Simulation summary

Task: estimate the r2SCAN+rVV10 result for GaGeAsSe (P3m1).
Answer: shear modulus 21.4 GPa, Young's modulus 52.8 GPa, Poisson ratio 0.23, density 5.03 g/cm³, hydrostatic bulk modulus 24.2 GPa and universal anisotropy index 4.5

Q: What does DFT (r2SCAN) give for Mn2Ni9Sb (P4/mmm)?
A: The shear modulus is 90.9 GPa, the Young's modulus is 234 GPa, the Poisson ratio is 0.29, the density is 9.01 g/cm³, the hydrostatic bulk modulus is 184 GPa and the universal anisotropy index is 0.66.